Calculated properties

Crystal & Space group & System & Functional & Remark & Energy of formation [eV] \\
\hline
In₂Al₄P₅Sb & P3m1 & neutral P_In defect (next to 4 P), vs. pure elements, 36 atoms/cell & MACE-MPA-0 (machine-learned potential) & - & 1.5 \\
TiTe & P4/nmm & neutral Nᵢ defect, Te-rich case, periodic cell with 32 atoms & r²SCAN+D3(BJ)-ATM & - & -1.3 \\
Y₅Zr₃N₈ & R-3m & neutral V_Y defect (site 1 of 3), vs. pure elements, 32 atoms/cell & HSE06 & doubtful: it includes the strain energy of another functional's geometry & 5.1 \\
SnGeSb₄Te₈ & Pm & neutral V_Sb defect (site 2 of 4), vs. pure elements, 28 atoms/cell & PET-MAD-S 1.6 (machine-learned potential) & doubtful: it includes the strain energy of another functional's geometry & 0.3 \\
Hf₄Se₇Te & P3m1 & neutral V_Se defect (site 7 of 7), vs. pure elements, 36 atoms/cell & r²SCAN+D3(BJ) & - & 4.2 \\
La₄SnSb₂ & I-42d & neutral Sn_Sb defect, vs. pure elements, 28 atoms/cell & HSE06 & doubtful: it includes the strain energy of another functional's geometry & 0.9 \\
HfTi4S10 & P-3m1 & neutral Ti vacancy (site 1 of 2), 45-atom cell, from the pure elements & r²SCAN+D3(BJ)+SOC & doubtful: it includes the strain energy of another functional's geometry & 6.3 \\
SnGe₁₄Si & R3m & neutral Cuᵢ defect, vs. pure elements, 48 atoms/cell & MACE-MPA-0 (machine-learned potential) & - & 1.3 \\
La2Au3AgAl4 & P-4m2 & neutral Ag-on-Au antisite (5-fold site), 30-atom cell, from the pure elements & HSE06 & doubtful: it includes the strain energy of another functional's geometry & 1.3 \\
Zr₂Ge & P31m & neutral V_Ge defect (site 1 of 2), Ge-rich case, periodic cell with 27 atoms & r²SCAN+rVV10 & - & 3.7 \\
NaAlPO4F & C2/c & neutral O interstitial, 48-atom cell, from the pure elements & rev-vdW-DF2 & doubtful: it includes the strain energy of another functional's geometry & 2.3 \\
BiI & P-1 & neutral V_I defect (site 3 of 4), Bi-rich case, periodic cell with 32 atoms & rVV10 & - & 1.3 \\
Ga2Al6As5Sb3 & Cm & neutral As vacancy (site 3 of 5), 32-atom cell, from the pure elements & PET-OMat-S (machine-learned potential) & - & 3.4 \\
CaInClBr2 & Cmcm & neutral Br vacancy, 30-atom cell, from the pure elements & r2SCAN & doubtful: it includes the strain energy of another functional's geometry & 4.0 \\
BaSrGe₂ & Pmc2₁ & neutral V_Ba defect, vs. pure elements, 32 atoms/cell & HSE06 & doubtful: it includes the strain energy of another functional's geometry & 2.1 \\
YSc₂Pt₉ & P4/mmm & neutral V_Sc defect, vs. pure elements, 24 atoms/cell & PBEsol & - & 5.6 \\